cubic Al₄SbAs₃ (P4̄3m), Sn_Sb defect, 1/4 substitution by PBEsol (remark: doubtful) → energy of substitution 1.45 eV